{"compound": "(100) Ti₂SiGe surface", "space_group": "C2/m", "system": "d_slab = 8.9 Å", "method": "WC", "remark": "doubtful: it includes the strain energy of another functional's geometry", "surface energy [J/m²]": 1.25}
{"compound": "GeTe₃S", "space_group": "Cm", "method": "rev-vdW-DF2", "volume [Å³ per atom]": 29.1}
{"compound": "(010) NiPtCo₂Fe₂ surface", "space_group": "Amm2", "system": "d_slab = 7.3 Å", "method": "PBEsol", "work function [eV]": 4.84}
{"compound": "VTa₂MoO₈", "space_group": "Cm", "method": "PBE", "density [g/cm³]": 6.662, "mean distance to the nearest neighbour [Å]": 1.927, "lattice constant a [Å]": 12.27, "lattice constant b [Å]": 4.011, "lattice constant c [Å]": 6.729, "β of the conventional cell [°]": 106.5}
{"compound": "AlGaAs₂", "space_group": "Cm", "method": "SevenNet-0+D3(BJ) (machine-learned potential)", "formation energy [eV per atom]": -0.38}
{"compound": "Bi2InSbS6", "space_group": "Cm", "system": "sheet, 1 layer", "method": "PBE+D3(BJ)", "mean distance to the nearest neighbour [Å]": 2.562, "height between the outermost atoms [Å]": 6.959, "lattice constant a [Å]": 3.777, "lattice constant b [Å]": 14.10}
{"compound": "GaInPSb", "space_group": "R3m", "system": "neutral Ga-on-In antisite defect (next to 1 P and 3 Sb), 32 atoms per supercell, pure elements as reference", "method": "PBEsol", "formation energy [eV]": -0.41}
{"compound": "(112̄0) Al₂AsSb surface", "space_group": "P3m1", "system": "d_slab = 12.5 Å", "method": "PBEsol", "ionization energy [eV]": 4.95}
{"compound": "KRbWCl6", "space_group": "F-43m", "system": "Bi substituting for W, 1 in 4", "method": "PBEsol", "substitution energy [eV]": -1.06}
{"compound": "(112̄0) LaCsNF surface", "space_group": "R3m", "system": "d_slab = 7.7 Å", "method": "PBE0@PBE", "theoretical smallest direct gap [eV]": 2.202}
{"compound": "AlGaInP₃", "space_group": "P3m1", "system": "Si-for-P substitution (next to 1 Ga and 3 In), 1 out of 12", "method": "SCAN", "remark": "doubtful: the moment doesn't fit the electron count, so bands are partly filled on this k-mesh", "theoretical widest gap near the Fermi level [eV]": 0.670, "theoretical gap between filled and empty levels [eV]": 0.000}
{"compound": "Zr2CS MAX phase", "space_group": "P63/mmc", "system": "Hf substituting for Zr, 1 in 16", "method": "LDA", "density of states within about 0.4 eV of the Fermi level [states/eV per atom]": 0.230}
{"compound": "rock-salt AgCl", "space_group": "Fm-3m", "system": "(001) surface, 10.9 Å film", "method": "PBEsol", "theoretical band gap [eV]": 0.92, "expt.": "bulk AgCl (rock-salt, Fm-3m): band gap = 3.2 eV (300 K, indirect)"}
{"compound": "Ti₂CN", "space_group": "P1̄", "system": "neutral vacant Ti site (next to 3 C and 3 N), 32 atoms per supercell, pure elements as reference", "method": "PBE", "remark": "doubtful: it includes the strain energy of another functional's geometry", "formation energy [eV]": 5.56}
{"compound": "(112̄0) K₂ClI surface", "space_group": "R3̄m", "system": "d_slab = 6.8 Å", "method": "WC", "surface energy [J/m²]": 0.25}
{"compound": "(010) CoTe₂ surface", "space_group": "Pnnm", "system": "d_slab = 18.6 Å", "method": "PBEsol", "density of states within about 0.2 eV of the Fermi level [states/eV per atom]": 0.573}